DFT results

Crystal & Space group & Case & Theory & Remark & Result \\
\hline
rhombohedral MnCdSe2 (manganese cadmium selenide) & R-3m & fixed MnHgSe2 cell & HSE06 & - & computed band gap 0.0 eV \\
monoclinic TaNbO2Br4I2 & Cm & - & rVV10 & without LO-TO splitting & top optical phonon 425 cm⁻¹ \\